Calculated properties

Formula & Symmetry & System & Functional & Remark & Result \\
\hline
B$_5$N$_4$As & Imm2 & Ge incorporated on the B sublattice (GeB) (next to 3 N), substitution level 1/25 & HSE06 hybrid DFT & doubtful: the cell isn't fully relaxed & ΔE$_{sub}$ 5.82 eV \\
GaIn$_4$As$_5$ & Cm & neutral As monovacancy (VAs) (site 5 of 5), supercell size: 30 atoms, reference: pure elements & DFT-LDA & doubtful: it includes the strain energy of another functional's geometry & E$_{form}$ 2.61 eV \\
Ir$_3$Fe & Pm-3m & Sn incorporated on the Fe sublattice (SnFe), substitution level 1/8 & PBEsol+DMFT & - & maximum long-time d-shell magnetic moment in the paramagnetic phase 1.240 Bohr magnetons; largest equal-time local magnetic moment of any d shell 2.160 Bohr magnetons \\
TlCaBr$_3$ & - & Na incorporated on the Ca sublattice (NaCa) in a sheet, substitution level 1/6 & GGA-PBEsol & - & M$_{tot}$ per cell 1 Bohr magnetons; max. atomic spin moment m$_s$ 0.235 Bohr magnetons \\